{"formula": "N_O+F near the a-SiO2/a-InGaZnO4 interface (model 2)", "case": "3.5 Å from interface 1 on the amorphous InGaZnO4 side", "xc": "HISS", "remark": "one site in one model; a metastable level in HSE06; includes a wider rearrangement of the stack; the same calculation in HSE06 missed its lab check", "(-1/-2) charge transition level above the VBM of amorphous InGaZnO4 [eV]": 1.95}